Calculated properties

monoclinic HfO<sub>2</sub> in P2<sub>1</sub>/c, #14, defect pair of La at the Hf position and Lu at the Hf position, charge -1, spin 1/2, about C1 symmetry, nucleus: Hf with 7 O at 2.04 to 2.22 Å, 3.03 Å from the atom with the most spin | PBEsol on HSE06 geometries (remark: this charge is never the stable one) | net spin within the atom's Voronoi cell: -0.004 electrons